Calculated properties

CaPbSn2O6 (Pmm2), at 2.5 GPa
functional: DFT (LDA)
computed E_g: 0.8 eV

rhombohedral BaTiO3 (R3m), +3% biaxial strain in the (0001) plane
functional: GW (G0W0 from LDA)
computed direct gap E_g,dir: 4.695 eV
expt.: unstrained BaTiO3 (P4mm): smallest direct gap = 3.05 eV (298 K, optical absorption)

Zr3HfO8 (P-4m2), biaxial ε_∥ = +1.5%, (100) plane
functional: AM05
computed direct gap E_g,dir: 4.006 eV

LaLi3PSb (P3m1)
functional: DFT-PBE
elastic modulus C13: 21.49 GPa
elastic modulus C33: 100.5 GPa
elastic modulus C44: 31.07 GPa
ν_H: 0.217
longitudinal wave velocity of the polycrystalline aggregate: 4.652 km s⁻¹
aggregate shear-wave velocity V_S: 2.797 km s⁻¹

SnZrPb2O6 (R3m), biaxial ε_∥ = +0.8%, (0001) plane
functional: DFT (LDA)
electron band mass: 0.34 mₑ

Cd4GeSiO8 (P3m1)
functional: SevenNet-l3i5 (machine-learned potential)
Hill-averaged shear modulus G_H: 21.87 GPa
VRH Young's modulus: 60.88 GPa
elastic modulus C11: 101.2 GPa
elastic modulus C12: 79.90 GPa
elastic modulus C13: 77.22 GPa
elastic modulus C33: 214.5 GPa

Mg4AlNbO8 (I-4), +3.38% shear strain between [001] and [100]
functional: DFT-PBE
computed direct gap E_g,dir: 3.535 eV

Cd3ZnS4 (Amm2), Ima2 ordering
functional: Stillinger-Weber (force field)
volume: 24 Å³/atom

Sn3Ge5 (P3m1)
functional: DFT-r2SCAN
volume: 27 Å³/atom

SnGeSeTe, sheet
functional: HSE06@PBE
remark: doubtful: the step to a band edge, which was taken from another method's bands, may not hold here
computed E_g: 0.9 eV

SnFeIr2 (Fm-3m)
functional: LDA (VWN)
magnetic moment: 0.9 μB per atom

FeNi (C2/m)
functional: DFT-PBEsol
density of states N(E) averaged over approximately E_F ± 0.2 eV: 0.954 states/eV per atom
mean magnitude of the group velocity on the Fermi surface: 2.687 10⁵ m/s
spin polarisation in the vicinity of the Fermi level: -65.03 %
largest atomic spin magnetic moment: 2.599 Bohr magnetons
expt.: Fe0.5Ni0.5 (alloy, Fm-3m): ordered moment = 2.54 μB (single crystal, for Fe, 300 K, disordered, neutron scattering)

InAlO3 (Pm-3m), on the lattice of LaAlO3
functional: DFT-PBEsol
mean nearest-neighbour (NN) spacing: 2.042 Å
average of the 12 shortest interatomic distances from the In site: 2.667 Å

Mo2S3Te (Imm2), 6 GPa
functional: vdW-DF-cx
remark: doubtful: the gap is so narrow that the bands may be inverted
harmonic average of the effective mass of holes over crystal directions: 2.405 mₑ

nickel monogermanide (Pm-3m)
functional: DFT-PBE
crystal density: 8.291 g/cm3
mean nearest-neighbour (NN) spacing: 2.575 Å
a-axis length: 2.974 Å
average of the 8 shortest interatomic distances from the Ge site: 2.575 Å

PbSi5C6 (P3m1)
functional: GFN1-xTB (tight binding)
electron band mass: 0.71 mₑ

MgGeO2 (P4/nmm)
functional: rev-vdW-DF2
crystal density: 3.978 g/cm3
mean nearest-neighbour (NN) spacing: 2.004 Å
a-axis length: 3.815 Å
c-axis lattice parameter: 7.395 Å
average of the 4 shortest interatomic distances from the Mg site: 1.959 Å

HfPbBa2O6 (P4/mmm)
functional: SevenNet-0+D3(BJ) (machine-learned potential)
enthalpy of formation: -2.7 eV atom⁻¹

Rh2ZnGe3 (Fmm2)
functional: PET-MAD-S 1.6 (machine-learned potential)
wavenumber of the lowest-lying optical phonon at the Brillouin zone centre (negative if imaginary): 66.06 cm⁻¹

AlAu2Mg (P6_3/mmc), -1% uniaxial strain parallel to [0001]
functional: DFT-PBE
volume: 18 Å³/atom

KRbFBr (Pmmm), at 2 GPa
functional: DFT-PBEsol
volume: 24 Å³/atom

manganous oxide (R-3m), +2% [11-20] uniaxial strain, lateral dimensions fixed
functional: DFT-PBEsol
harmonic average of the effective mass of holes over crystal directions: 0.711 mₑ
largest atomic spin magnetic moment: 4.277 Bohr magnetons
elastic strain energy: 2.976 meV atom⁻¹
uniaxial stress (+ tensile, − compressive): 4.949 GPa
expt.: unstrained MnO (NaCl type, rhombohedrally distorted, R-3m): ordered moment = 4.7 μB (for Mn)

MoFeB8 (C2/m), -0.75% uniaxial strain along [010]
functional: MACE-MPA-0 (machine-learned potential)
volume: 8 Å³/atom

PbRh (P6_3/mmc)
functional: DFT-r2SCAN
wavenumber of the lowest-lying optical phonon at the Brillouin zone centre (negative if imaginary): 104.8 cm⁻¹

Co2Mn2N (Cmmm), +1.5% [100] uniaxial strain, lateral dimensions fixed
functional: DFT-PBEsol
computed E_g: 0.0 eV

thortveitite-type YPS, +0.8% uniaxial strain parallel to [001]
functional: HSE06@PBE
computed direct gap E_g,dir: 6.594 eV

Ni3TeP3Cl3 (R3), -0.8% uniaxial strain parallel to [0001]
functional: PBE+D3(BJ)
volume: 20 Å³/atom

Ag5PS4Cl2 (Amm2)
functional: DFT-r2SCAN
electron band mass: 0.26 mₑ

PtSTe, isolated sheet
functional: DFT-PBEsol
remark: doubtful
WF: 4.0 eV

KHgCl3 (Pm-3m)
functional: RPBE
density of states N(E) averaged over approximately E_F ± 0.2 eV: 0.026 states/eV per atom

K2SeBr6 (Fm-3m)
functional: HSE06@PBE
computed E_g: 2.4 eV

IrPt3Ge2Si2 (Pm), (010)-plane biaxial strain: +3%, cell clamped out of plane
functional: DFT-PBEsol
density of states N(E) averaged over approximately E_F ± 0.2 eV: 0.271 states/eV per atom
elastic strain energy: 32.50 meV atom⁻¹
average of the two in-plane principal stresses (tension taken as positive): 10.61 GPa